## HfC (Fm-3m), in tension along [110], other stresses relaxed
DFT (PBEsol) results
remark: past the first instability in r2SCAN
true tensile stress (at 32.5% tensile strain): 58.5 GPa
true tensile stress (at 35% tensile strain): 56.3 GPa